{"formula": "ScAl", "sg": "Pm-3m", "case": "free-standing 4.06 nm thick (110) film, 17 atomic layers", "xc": "r2SCAN", "relaxed interlayer spacing d_1,2 (layers numbered from the top) [angstrom]": 2.391, "relaxed interlayer spacing d_2,3 (layers numbered from the top) [angstrom]": 2.440, "relaxed interlayer spacing d_3,4 (layers numbered from the top) [angstrom]": 2.366}